bare α-quartz SiO2(0001), closed by siloxane bridges, etch step (*O)2SiF2 + H2O(g) → (*O)SiF2(OH) + *OH (H2O breaking the Si-O back bond; once the site has reacted with 2 HF), 1.44 nm² cell by ωB97M-V//r2SCAN+rVV10 (remark: not checked against measurements) => adsorption energy E_ads prior to reaction, with negative values for exothermic adsorption -0.33 eV, E(product) − E(separated reactants) -0.22 eV, reaction energy relative to the separated reactants, at the most favorable site found -0.36 eV
clean Ge(001)-2×1, reaction Si2H6(g) → Si2H5* + H* (dissociative adsorption) at neighbouring atoms of two dimers in one row (bare Ge and bare Ge), 2.56 nm² cell by r2SCAN+rVV10 (remark: not checked against measurements) => E_ads of the unreacted molecule (negative = bound) -0.55 eV, energy of the product relative to the separated reactants -1.50 eV